AsSeBr [P2₁/c] / r2SCAN+rVV10 / shear modulus of elasticity 6 GPa / tensile modulus 15 GPa